marcasite FeTe2(010) surface, film 15.4 angstroms in thickness / DFT-PBE / magnetic moment per atom 0.2 μB per atom
NiFe(10-10) surface in No. 166, film 4.3 angstroms in thickness / DFT-PBEsol / magnetic moment per atom 1.8 μB per atom
TaTiO4 in Cmmm, (010) surface, 6.8 Å film / DFT (LDA) / magnetic moment per atom 0.1 μB per atom
Heusler Co2MnSi(110) surface in No. 225, film 7.9 angstroms in thickness / DFT-r2SCAN / magnetic moment per atom 1.3 μB per atom
CaMg9Fe2 in No. 191 / DFT-PBEsol / magnetic moment per atom 0.3 μB per atom
CrF3(10-10) surface in No. 167, film 4.3 angstroms in thickness / DFT-PBEsol / magnetic moment per atom 0.8 μB per atom
FePt2Hg(110) surface in No. 123, film 4.1 angstroms in thickness / DFT-r2SCAN / magnetic moment per atom 1.0 μB per atom
β-Cu2P2O7 in C2/m, (110) surface, 5.2 Å film / DFT-r2SCAN / magnetic moment per atom 0.2 μB per atom
rhombohedral CrBr3, two-dimensional (2D) nanosheet, number of layers: 2 / DFT-r2SCAN / magnetic moment per atom 0.8 μB per atom
Ni3Pd, (111)-oriented slab, approximately 8 Å thick / DFT-PBEsol / magnetic moment per atom 0.6 μB per atom
Al6VGaO12 in No. 146 / AM05 / magnetic moment per atom 0.1 μB per atom
AgCrTe2 in P-3m1, (11-20) surface, 4.2 Å film / DFT-HSE06 / magnetic moment per atom 0.8 μB per atom
Cu3Au-type MnPt3(111) surface, film 6.7 angstroms in thickness / r2SCAN+rVV10 / magnetic moment per atom 1.2 μB per atom
LiLaVO4 in P4/nmm, (100) surface, 7.6 Å film / DFT-r2SCAN / magnetic moment per atom 0.1 μB per atom
MoTaV2O8 in No. 8 / DFT-HSE06 / magnetic moment per atom 0.4 μB per atom
fcc Co / AM05 / magnetic moment per atom 1.6 μB per atom [observed: saturation moment per atom = 1.7 μB (fcc, bulk phase value)]
VSnSe4 in No. 12, two-dimensional (2D) nanosheet, number of layers: 2 / DFT (LDA) / magnetic moment per atom 0.0 μB per atom
Mn2NbVO7 in No. 8 / PBEsol0 / magnetic moment per atom 0.9 μB per atom
D03 Fe3Ga(110) surface, film 6.0 angstroms in thickness / DFT-PBEsol / magnetic moment per atom 1.7 μB per atom
CaCo2As2 in No. 139 / DFT (LDA) / magnetic moment per atom 0.2 μB per atom
Ru2CoNi(110) surface in No. 47, film 8.4 angstroms in thickness / DFT-PBEsol / magnetic moment per atom 0.3 μB per atom
MnFeTi4O8 in No. 216 / DFT-PBE (remark: doubtful) / magnetic moment per atom 0.4 μB per atom
CoAl(100) surface in No. 59, film 8.0 angstroms in thickness / DFT-PBE / magnetic moment per atom 0.3 μB per atom
MnFe2Ni3(110) surface in No. 47, film 8.1 angstroms in thickness / DFT-r2SCAN / magnetic moment per atom 1.9 μB per atom
Fe3CoPtNi(010) surface in No. 38, film 5.6 angstroms in thickness / DFT-PBE / magnetic moment per atom 1.9 μB per atom
Co3Fe2Ni in Pmm2 / DFT-PBEsol / magnetic moment per atom 1.7 μB per atom
Fe2PtNi(110) surface in No. 47, film 6.4 angstroms in thickness / DFT-PBEsol / magnetic moment per atom 1.7 μB per atom
FeB4(010) surface in No. 58, film 5.3 angstroms in thickness / DFT-r2SCAN / magnetic moment per atom 0.2 μB per atom
VNiP in No. 216 / DFT-PBE / magnetic moment per atom 0.6 μB per atom
Th2CoN3(100) surface in No. 71, film 3.5 angstroms in thickness / DFT-r2SCAN (remark: doubtful) / magnetic moment per atom 0.2 μB per atom
TiRuO4 in No. 65 / r2SCAN+D3(BJ) / magnetic moment per atom 0.3 μB per atom
Li2CuO2(010) surface in No. 71, film 7.2 angstroms in thickness / DFT (LDA) / magnetic moment per atom 0.2 μB per atom